First-principles data

According to r²SCAN molecular dynamics, the recoil ejection of SiF from the surface of Si(100)-(2×1):Cl surface (one Cl per dimer atom) after substitution of F for Cl at 5.1 sites/nm² (recoil: 8.482 eV to whole SiF, direction: outward normal, Si-Si bonds to surface: 3, depth of group's Si below highest atom: 1.93 Å, cell: 1.18 nm², temperature: 0 K, one trajectory) has a force on the SiF group directed back towards the surface at 103.2 fs of 0.63 eV/Å, a force on the SiF group directed back towards the surface at 126.07 fs of 0.40 eV/Å and a force on the SiF group directed back towards the surface at 155.49 fs of 0.15 eV/Å.